tetragonal metallic silver [I4/mmm]; RPBE (remark: doubtful: it includes the strain energy of another functional's geometry); energy relative to the fcc structure: 22.39 meV/atom